Calculated properties

the reaction SiCl2* → SiCl* + Cl* on Si-terminated C49-TiSi2(021) (axes a < c < b) was studied in rev-vdW-DF2, where its silicon-chlorine distance in the activated complex (bond being broken) equals 2.38 angstrom, its magnitude of the TS imaginary frequency with the slab atoms held fixed equals 35 cm-1, its q_ads(TS), net Bader charge equals -0.50 e and its E_ZPE(TS) − E_ZPE(IS) equals -0.02 eV.